Calculated properties

| Compound | Space group | Case | measured | Functional | Remark | Result |
|---|---|---|---|---|---|---|
| BaSi6 | Cmcm, #63 | - | - | PBE+D3 | - | DOS within ~0.4 eV of E_F 0.304 states/eV per atom |
| W2TaTi | P-3m1, #164 | +2% uniaxial strain along [11-20], other dimensions held | - | PBEsol | - | DOS within ~0.4 eV of E_F 1.019 states/eV per atom; strain energy per atom 6.114 meV/atom; σ_uniaxial (tensile > 0) 6.101 GPa |
| Mg10GeBi | C2 | - | - | vdW-DF-C09 | doubtful: the k-mesh, or the interpolation on it, may be too coarse | DOS within ~0.4 eV of E_F 0.431 states/eV per atom |
| MoW2NbSe8 | Pmm2, #25 | +1.5% uniaxial strain along [001] | - | LDA | doubtful | DOS within ~0.4 eV of E_F 0.262 states/eV per atom |
| BiLa4Sb | Fmm2, #42 | - | - | AM05 | - | DOS within ~0.4 eV of E_F 1.184 states/eV per atom |
| Fe | I4/mmm, #139 | +2% biaxial strain in the (001) plane | unstrained Fe (γ (fcc)): ordered moment = 0.7 μB (for Fe, precipitates in fcc copper, 1.5-4.6 K, neutron diffraction) | PBE | - | DOS within ~0.4 eV of E_F 1.424 states/eV per atom; largest local magnetic moment (spin contribution) 1.584 Bohr magnetons; strain energy per atom 12.02 meV/atom; average in-plane stress (tensile positive) 8.823 GPa |
| NiCo2VSi2 | Pmc2_1, #26 | +1.6% biaxial strain in the (001) plane | - | PBE | - | DOS within ~0.4 eV of E_F 0.927 states/eV per atom; electron spin polarization in an energy window around E_F 15.40 %; largest local magnetic moment (spin contribution) 0.951 Bohr magnetons; strain energy per atom 5.156 meV/atom; average in-plane stress (tensile positive) 4.184 GPa |
| PdPt | Fd-3m | - | - | LDA | doubtful | DOS within ~0.4 eV of E_F 1.529 states/eV per atom |